{"compound": "Ta substituting for Ti at the head-to-tail 90° (101) domain wall in tetragonal PbTiO3", "system": "charge state +1, defect at fractional coordinates (0.5, 0.5, 0.5) of the nonpolar parent cell, one defect per 89 Å² of domain wall", "method": "r2SCAN+rVV10", "remark": "not checked against measurements; the periodic cell distorts the wall's potential step; uncorrected for its images' field, which can attract the wall", "binding energy to the wall (positive if they attract) [eV]": 0.089, "size of its energy difference between the two domains [eV]": 0.002}